Computed values

According to DFT-r2SCAN, rhombohedral MgBa<sub>2</sub>B<sub>6</sub>O<sub>12</sub> in R-3 (temp. 300 K) has a frequency below which heat is carried (50%) of 58 cm-1 and a frequency below which heat is carried (90%) of 149 cm-1. At the DFT-r2SCAN level, hexagonal GaInS<sub>3</sub> in P6<sub>1</sub> (temp. 600 K) shows a frequency below which heat is carried (50%) of 26 cm-1 and a frequency below which heat is carried (90%) of 50 cm-1. At the DFT-r2SCAN level, orthorhombic MnCa<sub>2</sub>As<sub>2</sub> in Ibam (temp. 300 K) shows a frequency below which heat is carried (50%) of 46 cm-1 and a frequency below which heat is carried (90%) of 132 cm-1. According to DFT-r2SCAN, cubic PuYRb<sub>2</sub>O<sub>6</sub> in Fm-3m (temp. 600 K) has a frequency below which heat is carried (50%) of 74 cm-1 and a frequency below which heat is carried (90%) of 311 cm-1. At the r²SCAN+rVV10 level, orthorhombic Ga<sub>2</sub>BaSe<sub>2</sub>S<sub>2</sub> in Cccm (temp. 300 K) shows a frequency below which heat is carried (50%) of 40 cm-1 and a frequency below which heat is carried (90%) of 150 cm-1. According to DFT-r2SCAN, Pt3Si in C2/m (at 300 K) has a frequency below which heat is carried (50%) of 53 cm-1 and a frequency below which heat is carried (90%) of 127 cm-1. According to DFT-r2SCAN, tetragonal Nb<sub>7</sub>BaO<sub>9</sub> in P4/mmm (temp. 600 K) has a frequency below which heat is carried (50%) of 143 cm-1 and a frequency below which heat is carried (90%) of 499 cm-1. At the DFT-r2SCAN level, rhombohedral CaGeF in R-3m (temp. 600 K) shows a frequency below which heat is carried (50%) of 63 cm-1 and a frequency below which heat is carried (90%) of 147 cm-1. At the r²SCAN+rVV10 level, orthorhombic CrAlS<sub>3</sub> in Cmc2<sub>1</sub> (temp. 600 K) shows a frequency below which heat is carried (50%) of 69 cm-1 and a frequency below which heat is carried (90%) of 165 cm-1. According to r²SCAN+U, triclinic NiZnF<sub>4</sub> in P-1 (temp. 300 K) has a frequency below which heat is carried (50%) of 60 cm-1 and a frequency below which heat is carried (90%) of 211 cm-1. At the r²SCAN+rVV10 level, monoclinic AuSe<sub>2</sub>O<sub>5</sub> in C2/c (temp. 300 K) shows a frequency below which heat is carried (50%) of 34 cm-1 and a frequency below which heat is carried (90%) of 152 cm-1. At the r²SCAN+U level, Sr6CoRu2O12 in C2/m (at 600 K) shows a frequency below which heat is carried (50%) of 54 cm-1 and a frequency below which heat is carried (90%) of 397 cm-1. According to DFT-r2SCAN, tetragonal ordered MgSn<sub>0.5</sub>Si<sub>0.5</sub>P<sub>2</sub> in I-4 (temp. 300 K) has a frequency below which heat is carried (50%) of 51 cm-1 and a frequency below which heat is carried (90%) of 150 cm-1. At the r²SCAN+U level, orthorhombic CrAlCa<sub>2</sub>O<sub>5</sub> in Ima2 (temp. 600 K) shows a frequency below which heat is carried (50%) of 88 cm-1 and a frequency below which heat is carried (90%) of 462 cm-1. At the r²SCAN+rVV10 level, orthorhombic SiSe (silicon monoselenide) in Cmc2<sub>1</sub> (temp. 600 K) shows a frequency below which heat is carried (50%) of 78 cm-1 and a frequency below which heat is carried (90%) of 258 cm-1. At the r²SCAN+U level, orthorhombic Ti<sub>2</sub>FeBa<sub>4</sub>O<sub>10</sub> in Cmce (temp. 600 K) shows a frequency below which heat is carried (50%) of 50 cm-1 and a frequency below which heat is carried (90%) of 420 cm-1. At the r²SCAN+rVV10 level, tetragonal In<sub>2</sub>Ba<sub>4</sub>Te<sub>2</sub>Se<sub>5</sub> in P4/mbm (temp. 600 K) shows a frequency below which heat is carried (50%) of 29 cm-1 and a frequency below which heat is carried (90%) of 71 cm-1. At the DFT-r2SCAN level, orthorhombic GaY<sub>3</sub>O<sub>6</sub> in Cmc2<sub>1</sub> (temp. 600 K) shows a frequency below which heat is carried (50%) of 67 cm-1 and a frequency below which heat is carried (90%) of 184 cm-1. At the DFT-r2SCAN level, Ca2FeN2 in C2/m (at 300 K) shows a frequency below which heat is carried (50%) of 80 cm-1 and a frequency below which heat is carried (90%) of 178 cm-1. According to r²SCAN+rVV10, cubic SnNa<sub>8</sub>Sb<sub>4</sub> in Fd-3m (temp. 300 K) has a frequency below which heat is carried (50%) of 20 cm-1 and a frequency below which heat is carried (90%) of 73 cm-1. According to r²SCAN+rVV10, trigonal ordered MoSe<sub>1.5</sub>S<sub>0.5</sub> in P3m1 (temp. 600 K) has a frequency below which heat is carried (50%) of 78 cm-1 and a frequency below which heat is carried (90%) of 139 cm-1. At the r²SCAN+rVV10 level, monoclinic Sr<sub>6</sub>Se<sub>5</sub>S in C2/m (temp. 300 K) shows a frequency below which heat is carried (50%) of 62 cm-1 and a frequency below which heat is carried (90%) of 113 cm-1. According to DFT-r2SCAN, monoclinic MgAlO<sub>5</sub>P in P2<sub>1</sub>/c (temp. 600 K) has a frequency below which heat is carried (50%) of 76 cm-1 and a frequency below which heat is carried (90%) of 255 cm-1. According to r²SCAN+rVV10, orthorhombic Ga<sub>2</sub>SrTe<sub>4</sub> in Cccm (temp. 600 K) has a frequency below which heat is carried (50%) of 32 cm-1 and a frequency below which heat is carried (90%) of 87 cm-1.